Simulation summary

* Si(100)-(2×1), with one H on each dimer atom, band of the antisymmetric C-H stretch of CH3 bonded to N (the higher in wavenumber of 2 such; 3 modes per cell) at the reacting site after the step Si-H* + HfCp(NMe2)3 → Si-Hf(C5H5)(NMe2)2* + HNMe2, 1.2 nm² cell: rev-vdW-DF2 (remark: not checked against measurements; the product may have lower forms) IR intensity per cell with the field normal to the surface 4.3 km/mol
* amorphous SiO2 slab bearing 4.1 OH per square nanometer of surface, band of the O-H stretch of hydrogen-bonded OH bonded to Si (the higher in wavenumber of 2 such; one mode per cell) at the reacting site before the step O-SiHCl2* + H2O → O-SiHCl(OH)* + HCl (earlier: SiHCl3 binds at O-H and loses Cl as HCl), 1.5 nm² per periodic cell: rev-vdW-DF2 (remark: not checked against measurements; one small patch, and a learned potential made the glass) IR intensity per cell with the field normal to the surface 17 km/mol
* β-Si3N4(0001) with NH2 and NH coverages of 6.0 and 6.0 nm⁻², band of the symmetric C-H stretch of CH3 bonded to Si (3 modes per cell) at the reacting site after the step N-H* + SiMe3Cl → N-SiMe3* + HCl, 1.5 nm² per periodic cell: rev-vdW-DF2 (remark: not checked against measurements; the product may have lower forms) IR intensity per cell with the field normal to the surface 4.1 km/mol
* hydroxylated α-Al2O3(0001) (15.3 bridging OH/nm²), band of the bend of OH bonded to two Al (mixed with the bend of OH bonded to two Al and Hf; the lower in wavenumber of 2 such; 3 modes per cell) at the reacting site after the step O-H* + HfI4 → O-HfI3* + HI, 1.4 nm² per periodic cell: rev-vdW-DF2 (remark: not checked against measurements; the product may have lower forms) IR intensity per cell with the field normal to the surface 29 km/mol